We ran rev-vdW-DF2 on Sn8C7Ge in P3m1 (-0.8% isotropic strain within the (0001) plane) and found that its DOS near E_F (about ±0.4 eV) is 0.157 states/eV per atom and its half-trace of the in-plane stress tensor (compression negative) is -1.544 GPa.

We ran DFT-PBE on ordered GaP0.8As0.2 in R3m and found that its formation energy is -0.40 eV atom⁻¹.

We ran DFT-PBEsol on a nanosheet of ordered AuAl0.5Ga0.5SeTe and found that its hole effective mass (harmonic mean over directions) is 0.318 m₀.

We ran PBE+D3(BJ) on ordered PtS0.75Se0.75Te0.5 in Pm and found that its mean Pt-site bond distance (CN = 6) is 2.550 Å.

We ran optB88-vdW on ordered PbTi0.5Zr0.5O3 in Pmm2 and found that its average volume per atom is 14.0 Å³ per atom.

When TaV3O8 in Amm2 (+1% uniaxial strain along [010]) is calculated with DFT (LDA), the net magnetization is 0.33 μB/atom.

When InBi2SbTe6 in R3m is calculated with rVV10, the average volume per atom is 34.9 Å³ per atom.

We ran PBE+D3(BJ) on rock-salt ZnO in Fm-3m and found that its G_Hill is 68.08 GPa, its VRH Young's modulus is 180.9 GPa and its energy relative to zinc blende is 96.28 meV atom⁻¹. Experimentally, ZnO (P63mc) has a Young's modulus of 122 GPa (single crystal). Experimentally, ZnO (wurtzite, P63mc) has a shear modulus of 45 GPa.

When ZrSn2Te3S2Se in P3m1 is calculated with PBE+D3(BJ), the Fermi-level density of states is 0.272 states/eV per atom.

When ReMoTe4 in P-6m2 is calculated with rev-vdW-DF2, the DOS near E_F (about ±0.2 eV) is 0.616 states/eV per atom, the spin polarization near the Fermi level is 16.39 % and the maximum site-projected spin moment is 0.374 Bohr magnetons.

When 1T-SnSSe (-1% isotropic strain within the (0001) plane) is calculated with PBEsol+D3(BJ), the ΔE vs. the undeformed cell is 2.047 meV atom⁻¹ and the half-trace of the in-plane stress tensor (compression negative) is -1.405 GPa.

When TiSi in Cmmm (+2% isotropic strain within the (100) plane) is calculated with DFT-PBEsol, the a-axis length is 3.549 Å, the b lattice parameter is 4.191 Å, the c-axis lattice parameter is 3.867 Å, the crystallographic density D_x is 4.386 g/cm³, the average nearest-neighbor distance is 2.624 Å and the d_min(Si–first shell) is 2.624 Å. Measurements on unstrained TiSi (FeB type, Pnma) find a density of 4.34 g/cm³.

We ran DFT-r2SCAN on MoHfN2 in P-6m2 (-2% isotropic strain within the (0001) plane) and found that its average volume per atom is 10.6 Å³ per atom.

When ordered In0.5Al0.5N in P3m1 (+0.5% isotropic strain within the (0001) plane) is calculated with r²SCAN+D3(BJ), the calculated lowest direct bandgap is 1.414 eV. In experiments on In0.5Al0.5N (alloy, wurtzite, P63mc), the optical gap is 2.56 eV (film, sputtered on sapphire, degenerate n-type 10^20-10^21 cm-3, Burstein-Moss shifted).

We ran DFT-PBE on BeLiAs in P4/nmm and found that its calculated lowest direct bandgap is 1.306 eV.

When PbSn3Ge4 in Amm2 is calculated with AM05 (remark: doubtful: it includes the strain energy of another functional's geometry), the formation energy is 0.10 eV atom⁻¹.

We ran DFT (LDA) on Al3As2Sb in P3m1 and found that its hole effective mass (harmonic mean over directions) is 0.193 m₀.

When Zn2HgSTe2 in P3m1 is calculated with DFT-PBE, the average volume per atom is 28.6 Å³ per atom.

We ran PET-MAD-S 1.6 (machine-learned potential) on Ge5Si in P3m1 (-2% biaxial strain in the (0001) plane) and found that its average volume per atom is 21.7 Å³ per atom.

When CaCu5 in P6/mmm (-0.5% biaxial strain in the (11-20) plane) is calculated with DFT-PBEsol, the DOS near E_F (about ±0.2 eV) is 0.436 states/eV per atom and the ΔE vs. the undeformed cell is 0.666 meV atom⁻¹.

When Ni2Ge in Pnma is calculated with DFT-PBE, the a-axis length is 5.157 Å, the b lattice parameter is 3.835 Å, the c-axis lattice parameter is 7.270 Å, the crystallographic density D_x is 8.779 g/cm³, the average nearest-neighbor distance is 2.391 Å and the d_min(Ni–first shell) is 2.374 Å.

We ran vdW-DF-C09 on InAgCu2 in F-43m (lattice fixed to that of Li2AgIn) and found that its calculated band gap is 0.00 eV.

We ran DFT-PBEsol on Sn2La3Ca3 in Pmmm and found that its average volume per atom is 30.6 Å³ per atom.

When AgSn2 in Fm-3m is calculated with DFT-PBE, the calculated band gap is 0.00 eV.